Simulation summary

LAK on r²SCAN geometries gives an O atom (bonded to 2 In, 1 Ga and 1 Zn at 1.86 to 2.30 Å) in amorphous InGaZnO4 cooled from the melt at 3 K/ps (defect-free, melt-quenched sample 6) (remark: such values missed their lab check; a learned potential made the glass) a NQCC C_Q for ¹⁷O of -2.96 MHz.
r²SCAN molecular dynamics gives one impact of a neutral 25 eV Ar atom on (0001) surface of α-quartz SiO2 bearing 9.7 geminal silanols per nm² (incident along the normal, aimed at a point 0.1 Å from the highest Si atom, on a line that passes 1.36 Å from O at the top and 1.42 Å from O 0.2 Å below the top, slab at 0 K, depths below the host's highest atom, negative above it) (remark: one trajectory, not a mean) a depth of the projectile at t = 60.6 fs of -0.63 Å, a depth of the projectile at t = 84.6 fs of -1.12 Å, a depth of the projectile at t = 108.6 fs of -1.63 Å, a depth of the projectile at t = 132.6 fs of -2.14 Å and a depth of the projectile at t = 156.2 fs of -2.65 Å.